Calculated properties

formula, system, method, remark, result
elementary step Al(CH3)2Cl* → Al(CH3)Cl* + CH3* on the Al/Ir termination of IrAl(110) in the presence of 15.6 preadsorbed Ir atoms/nm², supercell area of 1.02 nm², harmonic transition-state theory on rev-vdW-DF2, "this method missed its lab check on clean surfaces' barriers; may be too fast, as any rise to the separated fragments isn't counted; further bonds break past the saddle", log10 of the reaction probability per collision from the gas (300 °C) 0.0
the reaction TiCpCl3* → Ti(cyclo[CCHCHCHCH])Cl3* + H* on Al-terminated γ-TiAl(110) precovered with 7.3 CH3 per nm², 1.37 nm² cell, harmonic transition-state theory on rev-vdW-DF2, "this method missed its lab check on clean surfaces' barriers; the barrier may be too high, as the path starts above the reactants' lowest state; the surface itself rearranges; counts from the reactant's rearranged layer; the top may be too high, as its layer is in a higher form than the reactant's; a lower path, on which other bonds change too, may exist; may be too fast, as any rise to the separated fragments isn't counted", "log10 of the reaction probability per collision from the gas (300 °C, if the layer doesn't block it) -19.0"
"Si3H8* → SiH3SiHSiH3* + H* on Br-precovered, Si-terminated TaSi2(10-12) (7.9 Br/nm²)", supercell area of 1.53 nm², harmonic transition-state theory on optB88-vdW//rev-vdW-DF2, "the same calculation in rev-vdW-DF2 missed its lab check on clean surfaces' barriers; the layer has a lower arrangement that the search missed; the surface itself rearranges; the layer rearranges into a higher form than its reference, and a lower one may exist; may include a further rebuilding of the surface; only an estimate, as no saddle converged", "log10 of the reaction probability per collision from the gas (300 °C, if the layer doesn't block it) -17.0"
the reaction Nb(CH3)3Cl2* → Nb(CH2)(CH3)2Cl2* + H* on Si-terminated NbSi2(10-12) precovered with 7.8 Cl per nm², 1.53 nm² cell, harmonic transition-state theory on optB88-vdW//rev-vdW-DF2, "the same calculation in rev-vdW-DF2 missed its lab check on clean surfaces' barriers; the layer has a lower arrangement that the search missed; the surface itself rearranges; the layer rearranges into a higher form than its reference, and a lower one may exist; may be too fast, as any rise to the separated fragments isn't counted", "log10 of the reaction probability per collision from the gas (300 °C, if the layer doesn't block it) -21.1"
reaction Rh(acac)(cod)* → Rh(cyclo[CH2CH2CHCHCH2CHCHCH])(acac)* + H* on Rh(111) precovered with 23.5 B per nm², "1.57 nm² cell, acac: acetylacetonate, cod: 1,5-cyclooctadiene", harmonic transition-state theory on optB88-vdW//rev-vdW-DF2, "the same calculation in rev-vdW-DF2 missed its lab check on clean surfaces' barriers; the layer has a lower arrangement that the search missed; the surface itself rearranges; the search may have missed a lower arrangement of the layer; may be too fast, as any rise to the separated fragments isn't counted", log10 of the reaction probability per collision from the gas (300 °C) 0.0
H elimination from adsorbed SiH3Cl to adsorbed SiH2Cl on Si-terminated CoSi2(111) carrying 3.4 EtCp/nm², supercell area of 1.49 nm², harmonic transition-state theory on RPBE//rev-vdW-DF2, the layer has a lower arrangement that the search missed; DFT didn't follow the whole path, "log10 of the reaction probability per collision from the gas (300 °C, if the layer doesn't block it) -23.6"
"RuO4(ad) → RuO3(ad) + O(ad) on RuSi(110) (CsCl prototype, Ru/Si-terminated) with CH3 precoverage 7.2 nm⁻²", supercell area of 0.97 nm², harmonic transition-state theory on optB88-vdW//rev-vdW-DF2, "the same calculation in rev-vdW-DF2 missed its lab check on clean surfaces' barriers; the surface itself rearranges; no saddle, and the path may rise further; may be too fast, as any rise to the separated fragments isn't counted", "log10 of the reaction probability per collision from the gas (300 °C, if the layer doesn't block it) 0.0"
reaction Cu(P(CH3)3)(acac)* → Cu(acac)* + P(CH3)3* on Al-terminated θ-CuAl2(001) precovered with 16.4 H per nm², "1.83 nm² cell, acac: acetylacetonate", harmonic transition-state theory on optB88-vdW//rev-vdW-DF2, "the same calculation in rev-vdW-DF2 missed its lab check on clean surfaces' barriers; the saddle has no imaginary mode on a rigid slab; the surface itself rearranges; the layer rearranges into a higher form than its reference, and a lower one may exist; may include a further rebuilding of the surface; may be too fast, as any rise to the separated fragments isn't counted", "log10 of the reaction probability per collision from the gas (300 °C, if the layer doesn't block it) 0.0"
CH3CH2I* → CH3CHI* + H* on Cp-precovered Mo(110) (2.3 Cp/nm²), supercell area of 1.75 nm², harmonic transition-state theory on rev-vdW-DF2, "this method missed its lab check on clean surfaces' barriers; any barrier to entering the layer is left out; only an estimate, as no saddle converged; may be too fast, as any rise to the separated fragments isn't counted; a reactant or product has no intact minimum; further bonds break past the saddle", "log10 of the reaction probability per collision from the gas (300 °C, if the layer doesn't block it) 0.0"
reaction Al(CH3)2Cl* → Al(CH3)Cl* + CH3* on Al/Sc-terminated Al3Sc(111) precovered with 5.2 I per nm², supercell area of 1.16 nm², harmonic transition-state theory on RPBE//rev-vdW-DF2, "the layer rearranges into a higher form than its reference, and a lower one may exist; any barrier to entering the layer is left out; may be too fast, as any rise to the separated fragments isn't counted", "log10 of the reaction probability per collision from the gas (300 °C, if the layer doesn't block it) -19.2"
RuCl4(ads) → RuCl3(ads) + Cl(ads) on Ru(0001) at a Cl precoverage of 5.9 nm⁻², supercell area of 1.02 nm², harmonic transition-state theory on r2SCAN+rVV10//rev-vdW-DF2, "the same calculation in rev-vdW-DF2 missed its lab check on clean surfaces' barriers; the barrier may be too high, as the path starts above the reactants' lowest state; any barrier to entering the layer is left out; only an estimate, as no saddle converged; may be too fast, as any rise to the separated fragments isn't counted; may be bound too weakly, as this method favours another spin", "log10 of the reaction probability per collision from the gas (300 °C, if the layer doesn't block it) 0.0"
dissociation of adsorbed CH3OH into adsorbed CH2OH and H on O-precovered Ir(111) (9.7 O atoms per nm²), supercell area of 1.03 nm², harmonic transition-state theory on RPBE//rev-vdW-DF2, "the barrier may be too high, as the path starts above the reactants' lowest state; the layer rearranges into a higher form than its reference, and a lower one may exist; the search may have missed a lower arrangement of the layer", "log10 of the reaction probability per collision from the gas (300 °C, if the layer doesn't block it) -16.7"
the reaction BH2N(C(CH3)(NCH(CH3)2))(CH(CH3)2)* → BHN(C(CH3)(NCH(CH3)2))(CH(CH3)2)* + H* on Cu(111), -, harmonic transition-state theory on rev-vdW-DF2, this method missed its lab check on barriers, log10 of the reaction probability per collision from the gas (300 °C) -2.3
the reaction Ni(CH2CHCH2)(Cp)* → Ni(Cp)* + CH2CHCH2* on Ni/Si-terminated NiSi(111) precovered with 4.3 I per nm², 1.16 nm² cell, harmonic transition-state theory on r2SCAN+rVV10//rev-vdW-DF2, "the same calculation in rev-vdW-DF2 missed its lab check on clean surfaces' barriers; the layer rearranges into a higher form than its reference, and a lower one may exist; any barrier to entering the layer is left out; may be too fast, as any rise to the separated fragments isn't counted", "log10 of the reaction probability per collision from the gas (300 °C, if the layer doesn't block it) -6.4"
the reaction SiH2Cl2* → SiH2Cl* + Cl* on Si-terminated tetragonal WSi2(112) precovered with 18.5 W per nm², 1.24 nm² cell, harmonic transition-state theory on optB88-vdW//rev-vdW-DF2, "the same calculation in rev-vdW-DF2 missed its lab check on clean surfaces' barriers; the layer is metastable; only an estimate, as no saddle converged; further bonds break past the saddle", log10 of the reaction probability per collision from the gas (300 °C) 0.0
bond scission step SiHCl3* → SiCl3* + H* on the Co/Si-terminated (100) facet of CoSi at an initial coverage of 8.5 Cl* per nm², supercell area of 1.17 nm², harmonic transition-state theory on r2SCAN+rVV10//rev-vdW-DF2, "the same calculation in rev-vdW-DF2 missed its lab check on clean surfaces' barriers; the layer rearranges into a higher form than its reference, and a lower one may exist; any barrier to entering the layer is left out; the slab's lower magnetic state isn't used; may be too fast, as any rise to the separated fragments isn't counted", "log10 of the reaction probability per collision from the gas (300 °C, if the layer doesn't block it) -17.0"
reaction Ru(CO)4* → Ru(CO)3* + CO* on Al-terminated RuAl(100) precovered with 7.4 CO per nm², supercell area of 1.07 nm², harmonic transition-state theory on optB88-vdW//rev-vdW-DF2, "the same calculation in rev-vdW-DF2 missed its lab check on clean surfaces' barriers; may be too fast, as any rise to the separated fragments isn't counted", "log10 of the reaction probability per collision from the gas (300 °C, if the layer doesn't block it) 0.0"
reaction PtCl2(CO)2* → PtCl2(CO)* + CO* on Si-terminated PtSi(011) (axes b < a < c) precovered with 15.8 Si per nm², supercell area of 1.58 nm², harmonic transition-state theory on RPBE//rev-vdW-DF2, "the search may have missed a lower arrangement of the layer; only an estimate, as no saddle converged; may be too fast, as any rise to the separated fragments isn't counted", log10 of the reaction probability per collision from the gas (300 °C) -6.8
"SiHCl3* → SiHCl2* + Cl* on I-precovered, Si-terminated Mo3Si(110) (5.9 I/nm²)", supercell area of 1.35 nm², harmonic transition-state theory on RPBE//rev-vdW-DF2, "the layer rearranges into a higher form than its reference, and a lower one may exist; only an estimate, as no saddle converged", "log10 of the reaction probability per collision from the gas (300 °C, if the layer doesn't block it) -35.2"
the reaction RhCl(CO)2* → Rh(CO)2* + Cl* on Si-terminated MnP-type RhSi(011) (axes b < a < c) precovered with 7.6 CH3 per nm², 1.58 nm² cell, harmonic transition-state theory on optB88-vdW//rev-vdW-DF2, "the same calculation in rev-vdW-DF2 missed its lab check on clean surfaces' barriers; the barrier may be too high, as the path starts above the reactants' lowest state; the layer rearranges into a higher form than its reference, and a lower one may exist; the search may have missed a lower arrangement of the layer; may be too fast, as any rise to the separated fragments isn't counted", "log10 of the reaction probability per collision from the gas (300 °C, if the layer doesn't block it) 0.0"
"AlH(CH3)2* → Al(CH3)2* + H* on I-precovered, Al-terminated Al3Ta(110) (5.7 I/nm²)", supercell area of 1.4 nm², harmonic transition-state theory on rev-vdW-DF2, this method missed its lab check on clean surfaces' barriers; any barrier to entering the layer is left out, "log10 of the reaction probability per collision from the gas (300 °C, if the layer doesn't block it) 0.0"
elementary step SiI3OCH3(ad) → CH3O(ad) + SiI3(ad) on HfSi(210) terminated by Si atoms (axis order b < c < a), -, harmonic transition-state theory on optB88-vdW//rev-vdW-DF2, "the same calculation in rev-vdW-DF2 missed its lab check on barriers; the path may rise further; it probably has a faster way to split; only an estimate, as no saddle converged", log10 of the reaction probability per collision from the gas (300 °C) 0.0
"TiI4* → TiI3* + I* on Ti-precovered, Al-terminated Al3Ti(110) (17.9 Ti/nm²)", supercell area of 1.4 nm², harmonic transition-state theory on optB88-vdW//rev-vdW-DF2, "the same calculation in rev-vdW-DF2 missed its lab check on clean surfaces' barriers; the program warned about an electronic state; may be too fast, as any rise to the separated fragments isn't counted", log10 of the reaction probability per collision from the gas (300 °C) 0.0
the reaction Al(CH3CH(CH2)CH3)3* → Al(CH3CH(CH2)CH3)2* + CH3CH(CH2)CH3* on Al/Ni-terminated NiAl(110) precovered with 6.1 Cl per nm², 1.64 nm² cell, harmonic transition-state theory on optB88-vdW//rev-vdW-DF2, "the same calculation in rev-vdW-DF2 missed its lab check on clean surfaces' barriers; the saddle has no imaginary mode on a rigid slab; the layer rearranges into a higher form than its reference, and a lower one may exist; the search may have missed a lower arrangement of the layer; the saddle is mainly another motion than the bond's breaking; may be too fast, as any rise to the separated fragments isn't counted", "log10 of the reaction probability per collision from the gas (300 °C, if the layer doesn't block it) -0.2"